{"formula": "thermal atomic layer deposition of Ru on Ru(0001) from Ru(CO)5 and CH3OH, with Ru(CO)5 dosed first", "case": "doses: 10 Pa for 2 s then 100 Pa for 10 s, with 5 s purges", "xc": "a mean-field microkinetic model on optB88-vdW//rev-vdW-DF2 (worse than guessing on published processes)", "remark": "this model missed its lab check; the model has no sink for the precursor's carbon, so any that stays limits growth; unlimited, CVD-like growth from an endless supply of gas, with solid C favoured", "net GPC (Ru, 100 °C) [atoms/nm²]": 8.0, "net GPC (Ru, 200 °C) [atoms/nm²]": 5400, "net GPC (Ru, 300 °C) [atoms/nm²]": 140000, "net GPC (Ru, 400 °C) [atoms/nm²]": 130000}